amorphous oxide of In and Zn in the atomic ratio 5:1, In atom (bonded to 5 O at 2.07 to 2.26 Å), defect-free, quenched sample 3 by r²SCAN with semicore states (remark: such values missed their lab check, which had only other elements; a learned potential made the glass) → quadrupole coupling C_Q of ¹¹⁵In 198 MHz